Computed values

1. (111)-oriented silicon in which every top surface atom carries one H atom, etch step (*Si)SiI3 + HCl(g) → *SiH + SiI3Cl(g) (HCl breaking the last Si-Si back bond), computational cell spanning 1.15 nm² in the surface plane: r2SCAN+rVV10 (remark: its k-points omit Γ, so the gap may be too wide) vacuum-referenced energy of the slab's lowest unoccupied state after reaction and desorption of any volatile product -3.62 eV
2. α-cristobalite SiO₂(101) surface with 4.9 single silanol groups/nm², reaction O-WF5* + H → O-WF4* + HF (ligand's removal by a hydrogen atom; following O-H* + WF6 → O-WF5* + HF; the grafted W is bonded to one O of the surface), calculated in a cell of 1.63 square nanometers: HSE06-D3(BJ)//r2SCAN+rVV10 vacuum-referenced LUMO level of the slab after the step and desorption of any gaseous product -4.06 eV